| compound | symmetry | system | method | remark | result | experiment |
|---|---|---|---|---|---|---|
| monoclinic Ca₂TiVO₆ | C2/m | neutral missing calcium atom, periodic cell with 40 atoms | PBEsol+DMFT | - | largest screened d-shell local moment in the paramagnetic phase 0.930 μ_B; largest instantaneous d-electron local moment 1.590 μ_B | - |
| tetragonal YCoAl₅ | P4/mmm | - | PET-OMat-S (machine-learned potential) | - | E_form -0.5 eV/atom | - |
| orthorhombic ZrSnTe₁₀ | Amm2 | - | r²SCAN+rVV10 | - | density 5.898 g/cc; ⟨dNN⟩ 2.877 Å; a 14.11 Å; cell parameter along the b axis 3.944 Å; unit-cell parameter c 15.04 Å; average distance d_avg from Zr to the 8 nearest atoms 2.975 Å | - |
| cubic Mn₂CoSn | F-43m | (1 1 0) surface, 6.3-Å-thick slab | DFT (LDA) | - | magnetization M 1.8 μB per atom | - |
| monoclinic MgHg₇S₂Te₆ | Pm | - | DFT (LDA) | doubtful: it includes the strain energy of another functional's geometry | E_form -0.3 eV/atom | - |
| B3 magnesium selenide | - | - | DD-RSH-CAM | - | calculated maximum bandgap in the neighbourhood of the Fermi energy 4.406 eV; calculated electronic gap between occupied and empty levels 4.406 eV | band gap 4.05 eV (zinc blende, 300 K) |
| tetragonal V₅Al₄ | I4/mmm | - | PET-OMat-S (machine-learned potential) | - | lowest zone-centre optic mode frequency (negative when imaginary) 143.1 cm^-1 | - |
| hexagonal SrPd₃Cu₂ | P6/mmm | - | BEEF-vdW | - | atomic volume 19 Å³ per atom | - |
| hexagonal Mg₆ZnAl | P-6m2 | neutral missing aluminum atom, periodic cell with 48 atoms | DFT-HSE06 | doubtful | electronic density of states near the Fermi level (within about 0.4 eV) 0.299 states/eV per atom | - |
| cubic PtSbSe | P2₁3 | - | DFT-PBEsol | - | electronic density of states near the Fermi level (within about 0.4 eV) 0.410 states/eV per atom | - |
| tetragonal ordered Cd₀.₇₅Zn₀.₂₅Te | I-42m | gallium on the cadmium site (site 1 of 2), substituted fraction x = 1/12 | DFT-HSE06 | - | calculated maximum bandgap in the neighbourhood of the Fermi energy 1.054 eV; calculated electronic gap between occupied and empty levels 0.000 eV | - |
| CaAs2 | Pnma | (010) surface, 5.7 Å film | DFT-r2SCAN | - | surface energy γ 0.8 J/m^2 | - |
| CdZn4S3Te2 | Imm2 | (010) surface, 6.1 Å film | DFT-r2SCAN | - | ionisation energy 5.0 eV | - |
| monoclinic Al₆N₄PSb | Cm | neutral missing aluminum atom (site 1 of 6), periodic cell with 24 atoms | DFT-HSE06 | - | electronic density of states near the Fermi level (within about 0.4 eV) 0.041 states/eV per atom | - |
| trigonal Co₃Pd₅Ni₂ | P3m1 | - | MACE-MPA-0 (machine-learned potential) | - | K0 167 GPa | - |
| Pt2CuZn | I4/mmm | (100) surface, 7.9 Å film | DFT-r2SCAN | - | electronic density of states near the Fermi level (within about 0.2 eV) 0.437 states/eV per atom | - |